LDA run on an SnS-type monolayer of SnSe, at +2% strain along the armchair axis with the other axis held, relaxed from a polar start (remark: not checked against measurements) finished: lattice constant along the armchair axis = 4.281 Å, lattice constant along the zigzag axis = 4.198 Å, thickness between its outer atomic planes = 2.70 Å, polar displacement of the metals along the armchair axis = 0.149 Å, in-plane 2D polarization = 150 pC/m, effective charge of a metal atom over its polar displacement = 5.6 e
GGA-PBEsol run on an SnS-type monolayer of SnS, at +4% biaxial strain, relaxed from a polar start (remark: not checked against measurements) finished: lattice constant along the armchair axis = 4.251 Å, lattice constant along the zigzag axis = 4.207 Å, thickness between its outer atomic planes = 2.73 Å, polar displacement of the metals along the armchair axis = 0.340 Å, in-plane 2D polarization = 253 pC/m, effective charge of a metal atom over its polar displacement = 4.2 e